Computed values

Task: estimate the r²SCAN result for the (021) face of dicopper sulfide in Cmcm.
Answer: ionization energy 4.79 eV

Task: estimate the DD-r2SCANH with spin-orbit coupling result for CdP2H in P2/c.
Answer: excess of the least direct gap over the band gap by DD-r2SCANH 0.18 eV